Crystal, Space group, Case, Method, Remark, Substitutional energy [eV]
La2Au4ZnGa3, "P-4m2, #115", "indium replacing gallium (In_Ga) (5-fold site), 1 out of 12", DFT (r2SCAN), -, 0.2
MoN, P3m1, "Bi substituting for Mo, 1 in 18", DFT (LDA), doubtful: it includes the strain energy of another functional's geometry, 5.7